Simulation summary

When thermal-mode ALD W on W(110) (precursor: WCl6, co-reactant: (CH3)2NNH2) (doses: 10 Pa for 2 s then 100 Pa for 10 s, with 5 s purges) is calculated with a mean-field microkinetic model on r²SCAN+rVV10//rev-vdW-DF2 (worse than guessing on published processes) (remark: this model missed its lab check; saturation is unsure, as dense layers rebuild the surface; no growth of W; that may be false, as this functional puts deposition too far uphill), the net W growth per cycle (400 °C) is 0.00 atoms/nm².